Calculated properties

Within r²SCAN, substitutional Ga on the B site (Ga(B)) in magnesium rhodium aluminum boride Mg2Rh5AlB2 (space group P4/mbm) (1 in 8) is found to have a density of states within about 0.4 eV of the Fermi level of 0.272 states/eV per atom.

Substitutional Y on the Hf site (Y(Hf)) (4-fold site) in hafnium palladium arsenide Hf6PdAs2 (space group P31m) (1 in 18) was studied in HSE, where its density of states within about 0.4 eV of the Fermi level equals 0.438 states/eV per atom.

Within r²SCAN, substitutional In on the Sn site (In(Sn)) (site 2 of 3) in Sn3VS6Se2 (space group P2/m) (1 in 6) is found to have a density of states within about 0.4 eV of the Fermi level of 0.315 states/eV per atom, a spin polarisation near the Fermi level of 48.31 %, a net spin moment of the cell of 1.323 μB and a largest spin moment on one atom of 1.081 μB.

Within SOGGA, the neutral Cu vacancy (V(Cu)) in intermetallic Ni3Cu (space group Cmmm) (32-atom cell) is found to have a density of states within about 0.4 eV of the Fermi level of 1.542 states/eV per atom, a spin polarisation near the Fermi level of -46.47 %, a net spin moment of the cell of 11.81 μB and a largest spin moment on one atom of 0.581 μB.

Substitutional C on the B site (C(B)) in tetragonal Fe2B (1 in 8) was studied in GGA-PBEsol, where its density of states within about 0.4 eV of the Fermi level equals 0.881 states/eV per atom, its spin polarisation near the Fermi level equals -6.77 %, its net spin moment of the cell equals 26.06 μB and its largest spin moment on one atom equals 1.712 μB.

Substitutional Br on the Te site (Br(Te)) (site 2 of 2) in WNbSe3Te (space group P3m1) (1 in 6) was studied in r²SCAN+rVV10, where its density of states within about 0.4 eV of the Fermi level equals 0.437 states/eV per atom.

Ti3Nb3Ta2C6 (space group Pm) was studied in HSEsol, where its density of states within about 0.4 eV of the Fermi level equals 0.307 states/eV per atom and its energy of mixing from Ti3TaC3 and Nb3TaC3 in the Cmcm structure equals -12.11 meV/atom.

Within DFT-LDA, the titanium niobium gallium carbide TiNbGaC (space group P6_3mc) is found to have a density of states within about 0.4 eV of the Fermi level of 0.326 states/eV per atom.

Within r²SCAN, the strontium copper silicide SrCu3Si2 (space group P6_3/mmc) is found to have a density of states within about 0.4 eV of the Fermi level of 0.362 states/eV per atom.

Substitutional Si on the Sb site (Si(Sb)) (site 2 of 3) in lanthanum palladium gold antimonide La2Pd3AuSb4 (space group C222) (1 in 12) was studied in r²SCAN+SOC, where its density of states within about 0.4 eV of the Fermi level equals 0.357 states/eV per atom.

Within N12, In substituting for Si in Mo6GaSi (space group Pm-3) (1 in 4) is found to have a density of states within about 0.4 eV of the Fermi level of 0.502 states/eV per atom.

Within OFR2, the cobalt selenide Co9Se8 (space group I4/mmm) is found to have a density of states within about 0.4 eV of the Fermi level of 0.539 states/eV per atom.

Within r²SCAN, the yttrium silver aluminum germanide YAgAl4Ge2 (space group R-3m) is found to have a density of states within about 0.4 eV of the Fermi level of 0.206 states/eV per atom.

A neutral Pd-on-Y antisite in YPdSn (space group P31m) (27-atom cell) was studied in GAM (remark: doubtful: it relaxed to a cell whose proportions differ from the given one's by over 8%), where its density of states within about 0.4 eV of the Fermi level equals 0.515 states/eV per atom.

Substitutional In on the Ge site (In(Ge)) in La4GeAs2 (space group I-42d) (1 in 4) was studied in GGA-PBEsol, where its density of states within about 0.4 eV of the Fermi level equals 0.780 states/eV per atom.

Substitutional Ba on the Ca site (Ba(Ca)) in NiCaAsN (space group P4/nmm) (1 in 8) was studied in v2-sregTM, where its density of states within about 0.4 eV of the Fermi level equals 0.391 states/eV per atom.

Cd2SnPbAs2Sb2 (space group P1) was studied in r²SCAN, where its density of states within about 0.4 eV of the Fermi level equals 0.090 states/eV per atom and its energy of mixing from CdSnAsSb and CdPbAsSb in the Cc structure equals -0.104 meV/atom.

Substitutional Au on the Ag site (Au(Ag)) in hafnium silver sulfide Hf2AgS4 (space group Fd-3m) (25% Au) was studied in DFT-LDA, where its density of states within about 0.4 eV of the Fermi level equals 0.375 states/eV per atom.

Zn substituting for Co (site 3 of 7) in FeCo7Ni2 (space group P3m1) (14.3% Zn) was studied in AM05, where its density of states within about 0.4 eV of the Fermi level equals 0.962 states/eV per atom, its spin polarisation near the Fermi level equals -47.71 % and its largest spin moment on one atom equals 2.307 μB.

Within GGA-PBEsol, a neutral Al-on-Cu antisite (Al(Cu)) in intermetallic CoCuAl2 (space group Fm-3m) (32-atom cell) is found to have a density of states within about 0.4 eV of the Fermi level of 0.488 states/eV per atom.

Within r²SCAN+SOC, substitutional I on the Se site (I(Se)) in barium bismuth selenide Ba4BiSe2 (space group I4_1/amd) (1 in 8) is found to have a density of states within about 0.4 eV of the Fermi level of 0.667 states/eV per atom.

Zr6HfC2N5 (space group Imm2) was studied in r²SCAN+D3(BJ), where its density of states within about 0.4 eV of the Fermi level equals 0.267 states/eV per atom.

As substituting for Sn in Ti5Sn3 (space group P63/mcm) (1 in 12) was studied in GGA-PBEsol, where its density of states within about 0.4 eV of the Fermi level equals 0.899 states/eV per atom.

Neutral interstitial N (N(i)) in intermetallic CaMg4Ag2 (space group P4_2/mnm) (28-atom cell) was studied in HSE03, where its density of states within about 0.4 eV of the Fermi level equals 0.341 states/eV per atom.